With GGA-PBEsol, we obtain for MoTaAs2 (Imm2, No. 44) a transverse elastic wave velocity in the polycrystal of 3.093 km s⁻¹ and a Debye temperature (elastic) of 403.2 K.

Calculations on InAg2Ca (Fm-3m, No. 225) (at 6 GPa) with GGA-PBEsol yield a softest optical mode frequency at q = 0 (negative if unstable) of 88.46 1/cm.

With r²SCAN+rVV10, we obtain for HfTiPt2W2 (Imm2) a calculated energy band gap of 0.00 eV.

Calculations on ZnHgCdSe3 (Cm, No. 8) with HSE yield an E_form of -0.63 eV atom⁻¹.

Calculations on ZnPdZr4 (Cmmm, No. 65) with GGA-PBEsol yield an E_form of -0.34 eV atom⁻¹.

With r²SCAN, we obtain for AlGaIn2As4 (R3m, No. 160) an average volume per atom of 25.6 Å^3/atom.

Calculations on BiLiRb2 (Cmcm, No. 63) (-1% (001) biaxial strain) with GGA-PBEsol yield a softest optical mode frequency at q = 0 (negative if unstable) of 38.90 1/cm.

With HSE, we obtain for In2Hf2N (R-3m, No. 166) (at 12 GPa) an average DOS within approximately ±0.2 eV of the Fermi level of 0.286 states/eV per atom.

Calculations on ordered CaTe0.2Se0.8 (Immm, No. 71) (at 0.5 GPa) with TPSSh yield a calculated energy band gap of 2.40 eV.

With PET-OMAD-S+D3(BJ) (machine-learned potential), we obtain for ScSbSe3 (P21/m, No. 11) (uniaxial strain ε = +2% along [100]) a total energy per atom referenced to zero strain of 1.838 meV per atom and an axial stress under uniaxial loading (tensile positive) of 1.232 GPa.

With r²SCAN, we obtain for Mg2CaNP (P4/mmm, No. 123) an E_form of -0.98 eV atom⁻¹.

Calculations on ZnRh2Nb (I4/mmm, No. 139) with r²SCAN yield an average DOS within approximately ±0.2 eV of the Fermi level of 0.351 states/eV per atom and a mean magnitude of the group velocity on the Fermi surface of 5.924 10⁵ m/s.

With r²SCAN+D3(BJ), we obtain for SnMoS2Se2 (P-6m2, No. 187) (remark: without LO-TO splitting) a highest optical phonon frequency at Γ of 415 1/cm.

With GGA-PBEsol, we obtain for Cd2SnSiBi4 (I-4, No. 82) (remark: without LO-TO splitting) a highest optical phonon frequency at Γ of 284 1/cm.

Calculations on Mn2V (I4/mmm, No. 139) with HSE12+SOC yield an average DOS within approximately ±0.2 eV of the Fermi level of 0.517 states/eV per atom and a mean magnitude of the group velocity on the Fermi surface of 4.608 10⁵ m/s.

Calculations on Al2GaP3 (I-4m2, No. 119) (uniaxial strain ε = -1.2% along [001]) with MACE-MPA-0+D3(BJ) (machine-learned potential) yield a total energy per atom referenced to zero strain of 0.648 meV per atom and an axial stress under uniaxial loading (tensile positive) of -0.839 GPa.

Calculations on TaNi2Sn (Fm-3m) with GGA-PBEsol yield an E_form of -0.22 eV atom⁻¹.

Calculations on FeMn2Ti3 (P4/mmm, No. 123) with MACE-MPA-0 (machine-learned potential) yield a single-crystal elastic constant C44 of 63.61 GPa, a VRH Poisson's ratio of 0.298, an aggregate compressional wave velocity V_P of 6.596 km s⁻¹, a transverse elastic wave velocity in the polycrystal of 3.538 km s⁻¹ and a Debye temperature (elastic) of 498.8 K.

With HSE, we obtain for ZnRuHf2 (Fm-3m, No. 225) an E_form of -0.46 eV atom⁻¹.

Calculations on InHfSe2 (R-3m, No. 166) with HSE yield a calculated energy band gap of 0.00 eV.

With optB86b-vdW, we obtain for AlRhPd2 (P4/mmm, No. 123) (remark: without LO-TO splitting) a highest optical phonon frequency at Γ of 251 1/cm.

With GGA-PBEsol, we obtain for HfCuAl (Immm) (remark: without LO-TO splitting) a highest optical phonon frequency at Γ of 390 1/cm.

With DFT-LDA, we obtain for GaCu2BTe2Se2 (C2, No. 5) an E_form of -0.13 eV atom⁻¹.

With GGA-PBEsol, we obtain for LiZrRhSn (F-43m) (-0.75% biaxial strain in the (001) plane) an average volume per atom of 16.2 Å^3/atom.